rVV10 run on TaSn3S5Se3 [Pm] finished: mean bond length between the Ta site and its 6 nearest neighbours = 2.576 Å